Simulation summary

| Crystal | Case | Theory | Mean length of the Be atom's bonds to the host (as an adatom) [Å] | Mean length of the Be atom's bonds to the host (in the top layer) [Å] |
|---|---|---|---|---|
| clean (110)-oriented AlAs surface | reaction Be (adatom) + Al (top layer) → Be (top layer) + Al (adatom) (incorporation of an adatom), 1.36 nm² cell | r2SCAN+rVV10 | 2.29 | 2.20 |